{"formula": "wet-etch step in which aqueous NH2O⁻ breaks the SiH-Si bond at a Si(111)-like corner of the H-capped Si10 cage", "case": "3 extra explicit H2O, [etchant] = 1 M, associative pathway", "xc": "ωB97M-V/SMD//B3LYP-D4", "remark": "this method missed its lab check", "electronic energy of the reactant complex relative to the separated reactants [kJ/mol]": -31.2, "electronic energy of the first transition state relative to the separated reactants (Si-O forms) [kJ/mol]": -29.2, "electronic energy of the first intermediate relative to the separated reactants (adduct) [kJ/mol]": -54.7, "electronic energy of the second intermediate relative to the separated reactants (with the bond broken and a new group on the center) [kJ/mol]": -19.8, "electronic energy of the third transition state relative to the separated reactants (H transfer) [kJ/mol]": 32.1, "electronic energy of the product complex relative to the separated reactants [kJ/mol]": -86.6}
{"formula": "aqueous cleavage of the B-O bond of B(OH)F-OSi(OH)3 (a cluster model of borosilicate glass) by two HF", "case": "associative route in 1 M pre-associated etchant with 3 extra explicit solvent waters", "xc": "ωB97M-V/SMD//B3LYP-D4", "remark": "this method missed its lab check", "electronic energy of the reactant complex relative to the separated reactants [kJ/mol]": -42.3, "electronic energy of the first transition state relative to the separated reactants (B-F forms and H transfer) [kJ/mol]": -28.2, "electronic energy of the intermediate relative to the separated reactants (adduct) [kJ/mol]": -85.8, "electronic energy of the product complex relative to the separated reactants [kJ/mol]": -103.6}
{"formula": "aqueous oxidation of the Si-C bond in Si(OH)2F-CH3, a cluster model of a low-k organosilicate, by H2O2 with F⁻", "case": "3 extra explicit H2O, preassociated etchant at 1 mol/L, multistep oxidation", "xc": "ωB97M-V/SMD//B3LYP-D4", "remark": "this method missed its lab check", "electronic energy of the reactant complex relative to the separated reactants [kJ/mol]": -54.6, "electronic energy of the first transition state relative to the separated reactants (Si-O forms and 2 H transfers) [kJ/mol]": 7.1, "electronic energy of the intermediate relative to the separated reactants (adduct) [kJ/mol]": -2.9, "electronic energy of the product complex relative to the separated reactants [kJ/mol]": -386.9}
{"formula": "the aqueous oxidation of the Si-H bond of SiF3-H by H2O2 with HF", "case": "3 further explicit waters, etchant at 1 mol/L, its parts already together, multistep oxidation", "xc": "ωB97M-V/SMD//B3LYP-D4", "remark": "this method missed its lab check", "electronic energy of the reactant complex relative to the separated reactants [kJ/mol]": -21.1, "electronic energy of the first transition state relative to the separated reactants (Si-O forms and H transfer) [kJ/mol]": -9.9, "electronic energy of the intermediate relative to the separated reactants (adduct) [kJ/mol]": -26.5, "electronic energy of the second transition state relative to the separated reactants (H-O forms, Si-H breaks and O-O breaks) [kJ/mol]": 35.4, "electronic energy of the product complex relative to the separated reactants [kJ/mol]": -543.6}
{"formula": "Si–Ge bond cleavage in SiH2(GeH3)-GeH3 (a cluster model of SiGe) by HF2⁻ in aqueous solution", "case": "2 extra explicit H2O, [etchant] = 1 M, associative pathway", "xc": "ωB97M-V/SMD//B3LYP-D4", "remark": "this method missed its lab check", "electronic energy of the reactant complex relative to the separated reactants [kJ/mol]": -18.5, "electronic energy of the first transition state relative to the separated reactants (Si-F forms) [kJ/mol]": 9.0, "electronic energy of the first intermediate relative to the separated reactants (adduct) [kJ/mol]": 7.8, "electronic energy of the second intermediate relative to the separated reactants (with the bond broken and a new group on the center) [kJ/mol]": 29.5, "electronic energy of the third transition state relative to the separated reactants (Si-F forms and 2 H transfers) [kJ/mol]": 42.8, "electronic energy of the product complex relative to the separated reactants [kJ/mol]": -99.5}
{"formula": "splitting of the silicon–nitrogen bond of SiF2-NH in the SiF2NH(SiH2NH) ring, a molecular model of silicon nitride, on reaction with OH⁻ in water", "case": "3 extra explicit H2O, [etchant] = 1 M, associative pathway", "xc": "ωB97M-V/SMD//B3LYP-D4", "remark": "this method missed its lab check", "electronic energy of the reactant complex relative to the separated reactants [kJ/mol]": -24.9, "electronic energy of the first transition state relative to the separated reactants (Si-O forms and H transfer) [kJ/mol]": -26.5, "electronic energy of the intermediate relative to the separated reactants (adduct) [kJ/mol]": -131.1, "electronic energy of the second transition state relative to the separated reactants (Si-N breaks and 2 H transfers) [kJ/mol]": -115.3, "electronic energy of the product complex relative to the separated reactants [kJ/mol]": -240.7}
{"formula": "the aqueous cleavage of the Ge-O bond of Ge(SiH3)3-OH (a cluster model of SiGe) by F⁻", "case": "3 further explicit waters, etchant at 1 mol/L, associative path", "xc": "ωB97M-V/SMD//B3LYP-D4", "remark": "this method missed its lab check", "electronic energy of the reactant complex relative to the separated reactants [kJ/mol]": -41.8, "electronic energy of the first intermediate relative to the separated reactants (adduct) [kJ/mol]": -27.3, "electronic energy of the second transition state relative to the separated reactants (H transfer) [kJ/mol]": 13.5, "electronic energy of the second intermediate relative to the separated reactants (adduct) [kJ/mol]": 13.1, "electronic energy of the third transition state relative to the separated reactants (Ge-O breaks and H transfer) [kJ/mol]": 18.8, "electronic energy of the product complex relative to the separated reactants [kJ/mol]": 14.0}
{"formula": "Ge-Si bond oxidation in SiGe (modeled as a GeH2F-SiH3 cluster) by peracetic acid (PAA) in aqueous solution", "case": "with 3 extra water molecules treated explicitly, 1 mol L⁻¹ etchant, oxidation via a multistep mechanism", "xc": "ωB97M-V/SMD//B3LYP-D4", "remark": "this method missed its lab check", "electronic energy of the reactant complex relative to the separated reactants [kJ/mol]": -33.6, "electronic energy of the first transition state relative to the separated reactants (Si-O forms) [kJ/mol]": 26.7, "electronic energy of the intermediate relative to the separated reactants (with the bond whole) [kJ/mol]": 17.8, "electronic energy of the second transition state relative to the separated reactants (Ge-O forms, Ge-Si breaks, O-O breaks and H transfer) [kJ/mol]": 38.1, "electronic energy of the product complex relative to the separated reactants [kJ/mol]": -491.8}
{"formula": "Si-O bond breaking by acid hydrolysis (H3O⁺, aqueous) in the SiF3-OSiH3 cluster model of SiO2", "case": "1 additional explicit water molecule(s), etchant 1 mol/L, associative pathway", "xc": "ωB97M-V/SMD//B3LYP-D4", "remark": "this method missed its lab check; with so few waters the separated reactants lie too high, so the etchant seems too reactive", "electronic energy of the reactant complex relative to the separated reactants [kJ/mol]": -13.1, "electronic energy of the first transition state relative to the separated reactants (Si-O forms) [kJ/mol]": 15.8, "electronic energy of the first intermediate relative to the separated reactants (adduct) [kJ/mol]": 7.3, "electronic energy of the second transition state relative to the separated reactants (2 H transfers) [kJ/mol]": 37.1, "electronic energy of the third transition state relative to the separated reactants (Si-O breaks) [kJ/mol]": 19.1, "electronic energy of the product complex relative to the separated reactants [kJ/mol]": 5.2}
{"formula": "hydrolysis of SiH(GeH3)(OH)–GeH3 (a cluster mimicking SiGe) at the Si–Ge bond promoted by NH3(aq)", "case": "3 extra explicit H2O, [etchant] = 1 M, associative pathway", "xc": "ωB97M-V/SMD//B3LYP-D4", "remark": "this method missed its lab check", "electronic energy of the reactant complex relative to the separated reactants [kJ/mol]": -44.5, "electronic energy of the first transition state relative to the separated reactants (Si-O forms and H transfer) [kJ/mol]": -5.4, "electronic energy of the first intermediate relative to the separated reactants (adduct) [kJ/mol]": -27.6, "electronic energy of the second transition state relative to the separated reactants (Si-Ge breaks) [kJ/mol]": -24.7, "electronic energy of the second intermediate relative to the separated reactants (with the bond broken and a new group on the center) [kJ/mol]": -57.9, "electronic energy of the third transition state relative to the separated reactants (H transfer) [kJ/mol]": -29.1}
{"formula": "HF-assisted oxidation by H2O2 in water of the Si-Ge bond in a SiH(GeH3)2-GeH3 cluster representing SiGe", "case": "3 extra explicit H2O, preassociated etchant at 1 mol/L, multistep oxidation", "xc": "ωB97M-V/SMD//B3LYP-D4", "remark": "this method missed its lab check", "electronic energy of the reactant complex relative to the separated reactants [kJ/mol]": -25.0, "electronic energy of the first transition state relative to the separated reactants (Si-O forms and 2 H transfers) [kJ/mol]": 79.7, "electronic energy of the intermediate relative to the separated reactants (adduct) [kJ/mol]": 79.4, "electronic energy of the second transition state relative to the separated reactants (Ge-O forms, Si-Ge breaks, O-O breaks and 2 H transfers) [kJ/mol]": 87.9, "electronic energy of the product complex relative to the separated reactants [kJ/mol]": -449.0}
{"formula": "the aqueous cleavage of the Si-O bond of SiF-O at a corner of the prism Si6O9, on the edge between its two triangles, whose other corners bear H (a cluster model of SiO2) by water", "case": "3 further explicit waters, in pure water, associative path", "xc": "ωB97M-V/SMD//B3LYP-D4", "remark": "this method missed its lab check", "electronic energy of the reactant complex relative to the separated reactants [kJ/mol]": -26.2, "electronic energy of the first transition state relative to the separated reactants (Si-O forms) [kJ/mol]": -17.3, "electronic energy of the first intermediate relative to the separated reactants (adduct) [kJ/mol]": -26.5, "electronic energy of the second transition state relative to the separated reactants (H transfer) [kJ/mol]": -2.4, "electronic energy of the second intermediate relative to the separated reactants (adduct) [kJ/mol]": -16.4, "electronic energy of the third transition state relative to the separated reactants (2 H transfers) [kJ/mol]": 11.9}
{"formula": "N(CH3)4⁺-assisted Si–N cleavage by aqueous OH⁻ in the Si(CH3)2(NH2)-NHSiH3 model of SiCN", "case": "associative route in 1 M pre-associated etchant with 3 extra explicit solvent waters", "xc": "ωB97M-V/SMD//B3LYP-D4", "remark": "this method missed its lab check", "electronic energy of the reactant complex relative to the separated reactants [kJ/mol]": -49.8, "electronic energy of the first transition state relative to the separated reactants (Si-O forms) [kJ/mol]": -11.5, "electronic energy of the intermediate relative to the separated reactants (adduct) [kJ/mol]": -19.4, "electronic energy of the second transition state relative to the separated reactants (Si-N breaks and H transfer) [kJ/mol]": 8.8, "electronic energy of the product complex relative to the separated reactants [kJ/mol]": -93.1}
{"formula": "Ge–O bond cleavage in Ge(OH)-OGeOH (a cluster model of GeO) by OH⁻ in aqueous solution", "case": "3 extra explicit H2O, [etchant] = 1 M, associative pathway", "xc": "ωB97M-V/SMD//B3LYP-D4", "remark": "this method missed its lab check", "electronic energy of the reactant complex relative to the separated reactants [kJ/mol]": -56.0, "electronic energy of the first transition state relative to the separated reactants (Ge-O forms and H transfer) [kJ/mol]": -49.9, "electronic energy of the first intermediate relative to the separated reactants (adduct) [kJ/mol]": -128.8, "electronic energy of the second transition state relative to the separated reactants (2 H transfers) [kJ/mol]": -56.0, "electronic energy of the second intermediate relative to the separated reactants (adduct) [kJ/mol]": -88.8, "electronic energy of the third transition state relative to the separated reactants (Ge-O breaks) [kJ/mol]": -49.9}
{"formula": "aqueous cleavage of the Ge-O bond of Ge(GeH3)(OH)2-OGeH3 (a cluster model of germanium's native oxide) by F⁻", "case": "3 extra explicit H2O, [etchant] = 1 M, associative pathway", "xc": "ωB97M-V/SMD//B3LYP-D4", "remark": "this method missed its lab check", "electronic energy of the reactant complex relative to the separated reactants [kJ/mol]": -56.6, "electronic energy of the first transition state relative to the separated reactants (Ge-F forms) [kJ/mol]": -36.3, "electronic energy of the intermediate relative to the separated reactants (adduct) [kJ/mol]": -46.8, "electronic energy of the second transition state relative to the separated reactants (Ge-O breaks) [kJ/mol]": -3.2, "electronic energy of the product complex relative to the separated reactants [kJ/mol]": -43.6}
{"formula": "the aqueous cleavage of the Si-O bond of Si(OH)2F-OSi(OH)3 (a cluster model of SiO2) by acid hydrolysis with H3O⁺", "case": "no further explicit waters, etchant at 1 mol/L, associative path", "xc": "ωB97M-V/SMD//B3LYP-D4", "remark": "this method missed its lab check; with so few waters the separated reactants lie too high, so the etchant seems too reactive", "electronic energy of the reactant complex relative to the separated reactants [kJ/mol]": -51.5, "electronic energy of the first transition state relative to the separated reactants (Si-O forms and H transfer) [kJ/mol]": 41.1, "electronic energy of the intermediate relative to the separated reactants (adduct) [kJ/mol]": 8.0, "electronic energy of the second transition state relative to the separated reactants (Si-O breaks and H transfer) [kJ/mol]": 26.6, "electronic energy of the product complex relative to the separated reactants [kJ/mol]": 5.4}
{"formula": "rupture of the Si–N linkage of Si(CH3)(OH)2-NHSiH3 (a molecular model of SiCN) on attack by HF together with H3PO4 in water", "case": "associative route in 1 M pre-associated etchant with 3 extra explicit solvent waters", "xc": "ωB97M-V/SMD//B3LYP-D4", "remark": "this method missed its lab check", "electronic energy of the reactant complex relative to the separated reactants [kJ/mol]": -58.5, "electronic energy of the first transition state relative to the separated reactants (Si-F forms and H transfer) [kJ/mol]": -36.7, "electronic energy of the intermediate relative to the separated reactants (adduct) [kJ/mol]": -85.0, "electronic energy of the second transition state relative to the separated reactants (Si-N breaks) [kJ/mol]": -77.5, "electronic energy of the product complex relative to the separated reactants [kJ/mol]": -132.5}
{"formula": "cleavage of the Si–H bond in Si(SiH3)3-H (Si cluster model) by aqueous OH⁻", "case": "4 extra explicit H2O, [etchant] = 1 M, associative pathway", "xc": "ωB97M-V/SMD//B3LYP-D4", "remark": "this method missed its lab check", "electronic energy of the reactant complex relative to the separated reactants [kJ/mol]": -24.5, "electronic energy of the first transition state relative to the separated reactants (Si-O forms) [kJ/mol]": -12.8, "electronic energy of the intermediate relative to the separated reactants (adduct) [kJ/mol]": -25.1, "electronic energy of the second transition state relative to the separated reactants (Si-H breaks and H transfer) [kJ/mol]": 24.1, "electronic energy of the product complex relative to the separated reactants [kJ/mol]": -81.0}
{"formula": "the aqueous cleavage of the Si-Ge bond of Si(GeH3)(SiH3)(OH)-GeH3 (a cluster model of SiGe) by water", "case": "3 further explicit waters, in pure water, direct path with no adduct", "xc": "ωB97M-V/SMD//B3LYP-D4", "remark": "this method missed its lab check", "electronic energy of the reactant complex relative to the separated reactants [kJ/mol]": -34.2, "electronic energy of the first transition state relative to the separated reactants (Si-O forms, Si-Ge breaks and 2 H transfers) [kJ/mol]": 43.7, "electronic energy of the intermediate relative to the separated reactants (with the bond broken and a new group on the center) [kJ/mol]": 26.1, "electronic energy of the second transition state relative to the separated reactants (2 H transfers) [kJ/mol]": 48.4, "electronic energy of the product complex relative to the separated reactants [kJ/mol]": -96.4}
{"formula": "aqueous-phase Si–N bond cleavage of Si(SiH3)3–NHSiH3 (Si-rich nitride cluster) by HF", "case": "3 extra explicit H2O, [etchant] = 1 M, associative pathway", "xc": "ωB97M-V/SMD//B3LYP-D4", "remark": "this method missed its lab check", "electronic energy of the reactant complex relative to the separated reactants [kJ/mol]": -26.2, "electronic energy of the first transition state relative to the separated reactants (Si-F forms) [kJ/mol]": -7.5, "electronic energy of the intermediate relative to the separated reactants (adduct) [kJ/mol]": -62.9, "electronic energy of the product complex relative to the separated reactants [kJ/mol]": -64.0}
{"formula": "wet chemical oxidation of the Si-Ge bond in SiGe (cluster model Si(GeH3)2(OH)-GeH3) by aqueous H2SO5", "case": "3 extra explicit H2O, preassociated etchant at 1 mol/L, multistep oxidation", "xc": "ωB97M-V/SMD//B3LYP-D4", "remark": "this method missed its lab check", "electronic energy of the reactant complex relative to the separated reactants [kJ/mol]": -44.4, "electronic energy of the first transition state relative to the separated reactants (Si-O forms and 2 H transfers) [kJ/mol]": 18.4, "electronic energy of the intermediate relative to the separated reactants (adduct) [kJ/mol]": 18.5, "electronic energy of the second transition state relative to the separated reactants (Ge-O forms, Si-Ge breaks, O-O breaks and 2 H transfers) [kJ/mol]": 38.1, "electronic energy of the product complex relative to the separated reactants [kJ/mol]": -506.4}
{"formula": "oxidation of the Si–H bond in the silicon cluster model Si(SiH3)2(OH)–H by aqueous H2SO5", "case": "3 extra explicit H2O, preassociated etchant at 1 mol/L, multistep oxidation", "xc": "ωB97M-V/SMD//B3LYP-D4", "remark": "this method missed its lab check", "electronic energy of the reactant complex relative to the separated reactants [kJ/mol]": -41.7, "electronic energy of the first transition state relative to the separated reactants (Si-O forms and 2 H transfers) [kJ/mol]": 15.9, "electronic energy of the intermediate relative to the separated reactants (adduct) [kJ/mol]": -8.7, "electronic energy of the second transition state relative to the separated reactants (H-O forms, Si-H breaks, O-O breaks and 2 H transfers) [kJ/mol]": 70.4, "electronic energy of the product complex relative to the separated reactants [kJ/mol]": -488.9}
{"formula": "NH4⁺-assisted cleavage by F⁻ of the Si–Ge bond in a Si(GeH3)3-GeH3 cluster representing SiGe in water", "case": "associative route in 1 M pre-associated etchant with 3 extra explicit solvent waters", "xc": "ωB97M-V/SMD//B3LYP-D4", "remark": "this method missed its lab check", "electronic energy of the reactant complex relative to the separated reactants [kJ/mol]": -32.4, "electronic energy of the first transition state relative to the separated reactants (Si-F forms) [kJ/mol]": 25.6, "electronic energy of the first intermediate relative to the separated reactants (adduct) [kJ/mol]": 6.7, "electronic energy of the second transition state relative to the separated reactants (Si-Ge breaks) [kJ/mol]": 39.1, "electronic energy of the second intermediate relative to the separated reactants (with the bond broken and a new group on the center) [kJ/mol]": 30.9, "electronic energy of the third transition state relative to the separated reactants (2 H transfers) [kJ/mol]": 75.0}
{"formula": "aqueous cleavage of the Si-Si bond of SiF3-SiH2BH3⁻ (a cluster model of boron-doped silicon) by water", "case": "associative mechanism, in pure water, 3 extra water molecules treated explicitly", "xc": "ωB97M-V/SMD//B3LYP-D4", "remark": "this method missed its lab check", "electronic energy of the reactant complex relative to the separated reactants [kJ/mol]": -23.0, "electronic energy of the first transition state relative to the separated reactants (Si-O forms and 2 H transfers) [kJ/mol]": 17.6, "electronic energy of the intermediate relative to the separated reactants (adduct) [kJ/mol]": -14.0, "electronic energy of the second transition state relative to the separated reactants (Si-Si breaks and H transfer) [kJ/mol]": 97.5, "electronic energy of the product complex relative to the separated reactants [kJ/mol]": -128.3}